DFT results

Crystal  Symmetry  Case  Theory  Remark  Result
hydrogenated amorphous silicon nitride (SiN:H) with 20% H (modelled as Si44N62H26)  -  reaction Si-N + CH3OH → Si-OCH3 + H-N of one molecule with one Si-N bond, at one 1.79 Å bond picked for a low transition state and for a low product, with the attacked Si bonded to 1 H and 3 N, and the leaving N to 1 H and 2 Si at angles of 109° and 136° to the bond  rev-vdW-DF2 on r2SCAN+rVV10 geometries  not checked against measurements; the glass is a bond-switching model; includes a lasting rearrangement of the glass  initial-state energy (molecule next to the bond) referenced to the free gas and the bare glass 0.33 eV
hexafluorobutadiene adsorbed on amorphous Si3N4 with 4.3 NH2 and 4.3 NH per nm²  -  intact molecule, surface coverage 0.86 nm^-2  HSE06-D3//r2SCAN+rVV10  not checked against measurements; one small patch, and a learned potential made the glass; the surface is metastable, as it has a lower form; at best metastable, as a reacted form is lower in r2SCAN+rVV10  electronic adsorption energy ΔE_ads, exothermic negative -0.50 eV
polar orthorhombic (Pca21) Hf0.5Zr0.5O2 with Ge on 6.25% of the cation sites and uncompensated vacancies on 3.12% of the O sites  -  stress-free, one quasi-random Hf15Zr15Ge2O62 cell, single domain, axis 1 the long one and 3 along the polarization as counted from fluorite  HSE  not checked against measurements; functionals disagree widely  e33 -1.33 C/m²
amorphous RuAl  -  melt-quenched  GGA-PBEsol  one sample is partly crystalline; a learned potential made the glass  mass density ρ 7.57 g/cm³; volume change from the Pm-3m crystal with as many atoms (uncertain by 0.5 points or more) 6.5 %
aqueous cleavage of the Si-Cl bond of Si(OSiH3)2(OH)-Cl (a cluster model of SiO2 with leftover Cl) by water  -  microsolvated by 3 additional waters, in pure water, associative channel  B3LYP-D4/C-PCM  this method missed its lab check  increase in Gibbs energy at 25 °C across the pair of points setting the barrier in ωB97M-V 47.4 kJ mol⁻¹
gaseous AlF(OH)  -  name: fluoro(hydroxo)aluminium  PBE0-D3(BJ)//ωB97X-D3(BJ)  not checked against measurements  first vertical ionization energy 8.96 eV; IP_ad 8.06 eV; vertical electron affinity (VEA) 1.33 eV; adiabatic electron affinity E_ea 1.58 eV; vertical photodetachment energy of the anion 1.87 eV
an extra Pt atom in amorphous Ti37Al27C36  -  relaxed from the largest voids, mean over sites  r²SCAN  a learned potential made the glass  magnetic moment of Pt at rest 0.0 Bohr magnetons; nearest-neighbor distance of Pt in the relaxed structure 2.27 Å
4H-silicon carbide  -  V_Si–O_C pair, 4H polytype, charge -1, spin 1/2, on the hexagonal site of C and the quasi-cubic site of Si, about C1 symmetry, nucleus: C with 3 Si at 1.78 to 1.80 Å, 3.33 Å from the atom with the most spin  DD-PBE0 on HSE06 geometries  -  isotropic HFCC for ¹³C 18.4 MHz; anisotropic ¹³C HFC A_aniso (A∥ = A_iso + 2A_aniso) 4.72 MHz; ∫(ρ↑ − ρ↓) dV over the atom's Voronoi cell 0.051 electrons
polar orthorhombic (Pca21) HfO2 with Ba on 3.12% of the cation sites and compensating vacancies on 1.56% of the O sites  -  (111) film at +3% biaxial strain, one quasi-random Hf31BaO63 cell, uniform polarization reversal with the polar and spacer layers swapping roles  r2SCAN+rVV10  -  volume per cation site at the transition state 35.71 Å³; computed E_g (at the transition state) 4.6 eV
Mg-doped ZnO in the planar-constrained layered hexagonal phase (25% overall cation substitution, dopants only in every other (0001) plane)  -  Zn₃₆Mg₁₂O₄₈ supercell, zero stress  GGA-PBEsol  the same calculation in HSE06 missed its lab check  computed E_g (counting any defect levels) 1.1 eV
MoCl5 adsorbed on Si-terminated tetragonal MoSi2(112) precovered with 7.3 H per nm²  -  1.24 nm² cell  rev-vdW-DF2  the layer rearranges into a higher form than its reference, and a lower one may exist; it may split as it lands  net QTAIM charge on the adsorbate -1.41 e; adsorbate-induced work function change 0.78 eV; highest-frequency harmonic mode of the adsorbate 353 cm-1
GaN (gallium nitride)  P6₃mc, no. 186  wurtzite phase, sheared on the (0001) plane in the [1-100] direction under 8 GPa constant confining pressure, remaining stresses relaxed, stress and strain measured from the hydrostatically compressed state  GGA-PBEsol  -  true shear stress at a shear strain of 21% 15.7 GPa; true shear stress at a shear strain of 24.5% 17.2 GPa; true shear stress at a shear strain of 28% 18.3 GPa; true shear stress at a shear strain of 31.5% 18.9 GPa; true shear stress at a shear strain of 35% 18.7 GPa